DFT results

- In$_4$Al$_3$Sb$_7$ (Imm2, no. 44), neutral $\mathrm{Va_{In}}$ defect (site 2 of 2), 28-atom cell: DFT-HSE06 calculated widest gap near the Fermi level 0.529 eV, calculated gap between filled and empty levels 0.000 eV
- Mg$_2$Si$_2$PAs$_3$ (C2, no. 5), $\mathrm{In_{Mg}}$ defect, 1 in 8: AM05 calculated widest gap near the Fermi level 1.022 eV, calculated gap between filled and empty levels 0.000 eV
- BaSr$_3$Ca$_4$Sn$_4$ (Pm, no. 6): AM05 (remark: doubtful: it includes the strain energy of another functional's geometry) energy of mixing from BaCaSn and SrCaSn in the Pnma structure 2.158 meV/atom
- (100) V$_2$RhGa surface (I4/mmm, no. 139), 6.2 Å film: DFT-HSE06 work function 4.53 eV
- (010) TiGa$_2$F$_8$ surface (C2/m, no. 12), 10.3 Å film: HISS+SOC calculated smallest direct gap 2.890 eV
- GaAlSb2 (C222), Se substituting for Sb, 1 in 16: DFT-r2SCAN (remark: doubtful: the cells may differ in a second way, such as a distortion that only some of them made, so their differences needn't come from the stated change) density of states within about 0.4 eV of the Fermi level 0.352 states/eV per atom
- Sn$_4$GeSi$_3$ (P1, no. 1), neutral $\mathrm{Va_{Sn}}$ defect (next to 2 Si and 2 Sn), 32-atom cell: vdW-DF-cx density of states within about 0.4 eV of the Fermi level 0.203 states/eV per atom
- Fe$_3$Co$_2$Pt$_3$Ni$_4$ (Pm, no. 6), $\mathrm{Pd_{Ni}}$ defect (next to 4 Fe, 5 Ni and 3 Pt), 1 in 8: DFT-PBEsol lattice constant a 5.184 Å, lattice constant b 3.629 Å, lattice constant c 8.153 Å, mean distance from the doped site to its 12 nearest neighbours 2.616 Å, change in volume per atom 1.578 %
- CrAl3 (P63/mmc), (0001) surface, 4.5 Å film: WC density of states within about 0.2 eV of the Fermi level 0.730 states/eV per atom, spin polarisation near the Fermi level -1.07 %, largest spin moment on one atom 2.563 μB
- K$_2$N$_2$O$_5$ (P1, no. 1), neutral $\mathrm{Va_{O}}$ defect (site 5 of 5), 54-atom cell: BLYP+D3 calculated widest gap near the Fermi level 1.798 eV, calculated gap between filled and empty levels 0.500 eV
- In$_6$AlAs$_2$Sb$_5$ (Cm, no. 8), neutral $\mathrm{Va_{In}}$ defect (site 4 of 6), 42-atom cell, from the pure elements: DFT-r2SCAN defect formation energy 2.67 eV
- Pd$_5$Au$_2$Cu (I4/mmm, no. 139), neutral $\mathrm{Pd_{Au}}$ defect, 32-atom cell: DFT-PBEsol density of states within about 0.4 eV of the Fermi level 1.168 states/eV per atom
- LaSc$_2$Ga$_2$ (I4/mmm, no. 139), $\mathrm{Nb_{Sc}}$ defect, 1 in 10: DFT-PBEsol density of states within about 0.4 eV of the Fermi level 1.022 states/eV per atom
- Hf$_2$CuGe (P2$_1$/m, no. 11): DFT-r2SCAN elastic Debye temperature 324.2 K
- (110) BaSrSi surface (F$\bar{4}$3m, no. 216), 5.5 Å film: N12-SX electron affinity 1.72 eV
- Pt2S3Se, V substituting for Pt (site 3 of 3) in a sheet, 1 in 12: DFT-HSE06 calculated widest gap near the Fermi level 1.467 eV, calculated gap between filled and empty levels 1.467 eV, net spin moment of the cell 1 μB, largest spin moment on one atom 1.093 μB
- Y3Ni6Al2 (Im-3m), Zr substituting for Y, 1 in 12: PET-OMAD-S (machine-learned potential) substitution energy -0.01 eV
- (100) Rh$_4$Ni$_3$Ge surface (I4/mmm, no. 139), 9.5 Å film: vdW-DF-C09 density of states within about 0.2 eV of the Fermi level 1.611 states/eV per atom, spin polarisation near the Fermi level -16.81 %, largest spin moment on one atom 0.522 μB
- Ta$_2$Sn$_3$S$_2$Se$_8$ (P3m1, no. 156), $\mathrm{P_{S}}$ defect (next to 3 Ta), 1 in 6: HSE06+D3(BJ) density of states within about 0.4 eV of the Fermi level 0.227 states/eV per atom
- Mn2HfWO8 (Cmmm): DFT-PBEsol (remark: not the ground state) lattice constant a 6.487 Å, lattice constant b 6.977 Å, lattice constant c 5.971 Å
- (110) Sr$_2$CaMg$_3$ surface (P4/mmm, no. 123), 5.7 Å film: DFT-PBEsol work function 2.79 eV
- (11$\bar{2}$0) SrNiH$_6$ surface (R$\bar{3}$m, no. 166), 9.3 Å film: DFT-r2SCAN surface energy 0.63 J/m²
- RuWO$_5$ (Amm2, no. 38), $\mathrm{N_{O}}$ defect (next to 1 Ru and 2 W), under -0.75% of biaxial strain in the (100) plane (on the ordered crystal's own axes), 20% N: DFT-HSE06 density of states within about 0.4 eV of the Fermi level 0.139 states/eV per atom
- (110) Y$_2$NiZn surface (Fm$\bar{3}$m, no. 225), 12.1 Å film: DFT-r2SCAN density of states within about 0.2 eV of the Fermi level 0.634 states/eV per atom